Calculated properties

Task: estimate the PBE0-D3(BJ) result for gaseous vtms (vtms: vinyltrimethylsilane, SiC5H12).
Answer: total dipole moment 0.17 D, ε_HOMO -7.61 eV, theoretical HOMO-LUMO gap 7.38 eV, zero-point energy (ZPE) 402.2 kJ/mol and standard absolute entropy, 298 K 394 J/(mol K)

Q: What does HSE06 on r2SCAN geometries give for an O atom (bonded to 1 In, 1 Ga and 1 Zn; 3.55 Å from the defect) at interstitial H (charge -1; as H on metal; nearest metals Zn at 1.6 Å, Zn at 1.8 Å, Ga at 3.0 Å, Zn at 3.4 Å and Zn at 3.4 Å) in amorphous InGaZnO4 (cooled at 3 K/ps) (remark: such values missed their lab check; a learned potential made the glass; usually not the lowest form at this charge; includes a lasting rearrangement of the glass)?
A: The ¹⁷O QCC (C_Q) is 5.15 MHz.